Simulation summary

| formula | space group | system | theory | remark | result |
|---|---|---|---|---|---|
| wurtzite AlN | P63mc | Si on Al's site next to Zr on Al's site, in its lowest form at each charge | HSE06 hybrid DFT | not checked against measurements | relaxation volume ΔV_rel of the 0 charge state 6.9 Å3; strain derivative of the formation energy in charge state 0 under tensile biaxial strain in the (001) plane -216 meV/%; strain sensitivity of the defect formation energy under [100] uniaxial tensile stress, signed minimum over orientations (q = 0) -101 meV/%; highest slope of formation energy vs. tensile strain among defect orientations, uniaxial stress along [100], charge 0 -59 meV/% |
| monoclinic HfO2 | P21/c | C on O's site next to Lu on Hf's site, charge 0, spin 1/2, on the O site with 3 Hf at a mean 2.08 Å, about C1 symmetry, nucleus: C with 1 O at 1.47 Å and 2 Hf at 2.14 to 2.22 Å, part of the defect and with the most spin | DD-PBE0 on HSE06 geometries | - | isotropic HFCC for ¹³C 80.0 MHz; dipolar ¹³C hyperfine coupling constant T (A∥ = a_iso + 2T) 64.5 MHz; Voronoi spin population of the atom 0.719 electrons |
| Nb3 supported on trimethylsilylated α-cristobalite SiO₂(101) with OSiMe3 and OH surface densities of 2.4 and 2.4 nm⁻², respectively | - | lowest form found, unreacted with the surface | r²SCAN+rVV10 | this method missed its lab check; may include a change of the surface itself; an atom lies within the surface; rests on an intact structure that is metastable against reacting with the surface | formation energy per atom relative to the bulk metal 3.66 eV; binding energy per atom relative to free atoms (positive = bound) 3.10 eV |
| wurtzite-type ZnS with calcium substituted on 41.7% of the cation sites | - | stress-free, one quasi-random Zn28Ca20S48 cell, single domain | HSE06 hybrid DFT | not checked against measurements; uncertain, as one strain is very soft | 33 component of the piezoelectric strain tensor d 49.1 pm/V; 31 component of the piezoelectric strain tensor d -19.2 pm/V; 15 component of the piezoelectric strain tensor d -4.5 pm/V |
| transition state for the gas-phase silylation reaction NiCl₂ + Si₂Cl₆ → Ni(SiCl₃)Cl + SiCl₄ | - | triplet path | ωB97X-D3(BJ) | - | imaginary frequency magnitude 66 cm^-1; length of the extra nickel-chlorine bond connecting the two reaction partners 2.48 Å; length of the extra nickel-silicon bond connecting the two reaction partners 2.57 Å; Mayer bond order of the additional Ni–Si bond between the two reactants 0.29; Σq_Hirshfeld (atoms of reactant 1) -0.17 e; Nα − Nβ on the first reactant fragment 1.68 |
| pre-reaction complex of the gas-phase protolysis Ti(CH₃)Cl₃ + (CH₃)₃CNH₂ → Ti((CH₃)₃CNH)Cl₃ + CH₄ | - | singlet | ωB97M-V//ωB97X-D3(BJ) | not checked against measurements | H(298 K) − ΣH(free reactants, 298 K) -57.9 kJ mol⁻¹ |
| interstitial H in non-crystalline In-Y oxide of metal ratio In:Y = 5:1 | - | mean over sites | DD-PBE0 | a learned potential made the glass; not checked against measurements; in r2SCAN it would probably ionise first at some sites | ΔE‡ of the lowest-barrier H hop among metals, defect charge -1 0.81 eV |
| amorphous hydrogenated silicon-rich nitride (SiN:H) with 13 atomic percent hydrogen (simulation cell Si₅₂N₅₆H₁₆) | - | reaction Si-H + NH3 → Si-NH2 + H2 of one molecule with one Si-H bond, at one 1.48 Å bond picked for a low transition state, with the attacked Si bonded to 1 H and 3 N, and the leaving H to 1 Si | rev-vdW-DF2 on r²SCAN+rVV10 geometries | barely checked against measurements; the glass is a bond-switching model; other bonds change too; probably about 0.2 eV too low, to judge by coupled cluster on molecules; a higher saddle may lie on the way | ΔE‡ (relative to the separated gas molecule and glass) 0.85 eV |